Q: What does PET-OMAD-S (machine-learned potential) give for monoclinic cadmium tin mercury telluride (Cd2Sn2HgTe5) (space group No. 8)?
A: The bulk modulus is 51 GPa.

Q: What does r2SCAN give for monoclinic thallium lead zinc sulfide (Tl2PbZn2S4) (space group No. 12) (same cell size and shape as Cs2PbZn2S4)?
A: The hole mass (harmonic mean over directions) is 0.945 m_e.